Calculated properties

compound  case  functional  remark  ²⁹Si HFC Axx (principal value of smallest magnitude) [MHz]  intermediate-magnitude principal value of the ²⁹Si hyperfine tensor [MHz]  ²⁹Si principal hyperfine coupling constant of largest magnitude [MHz]
4H-silicon carbide  B–Mg complex (B_{C}–Mg_{Si}), 4H polytype, charge 0, spin 1/2, on the hexagonal site of Si and the quasi-cubic site of C, about C1 symmetry, nucleus: Si with 4 C at 1.86 to 1.89 Å, 1.86 Å from the atom with the most spin, the higher in isotropic coupling's size of 2 such  hybrid DFT (HSE06)  this charge is never the stable one; the isotropic part lacks core polarization  25.5  27.7  29.3